Formula, Symmetry, Case, Method, Remark, Magnetic moment per atom [μB per atom]
V2CrO6, "I-42m, #121", -, GGA-PBE, -, 0.44
Ba2LaRuSe6, "R-3, #148", under an applied pressure of 1.5 GPa, GGA-PBEsol, -, 0.27
CdMnTe2, "Pmmm, #47", -, LAK, -, 0.00
YNi4Ge2, P42/mnm, -, GGA-PBE, -, 0.00
Fe2W Laves phase, -, applied [0001]–[1-100] shear of +1.2%, GGA-PBEsol, doubtful, 0.40
Fe2PtNi, "Pmmm, #47", "(010) biaxial strain, ε = +4.5%", revPBE, -, 1.69
La3V5SnO14, "C2, #5", -, PBE+U, -, 0.09
NiRu, "Pm-3m, #221", cell parameters taken from NiAl, GGA-PBE, -, 0.00